Simulation summary

crystal	functional	elastic constant C$_{11}$ [GPa]	elastic constant C$_{12}$ [GPa]	elastic constant C$_{44}$ [GPa]
L21 AlTiRu$_{2}$	DFT-r2SCAN	358	161	97.6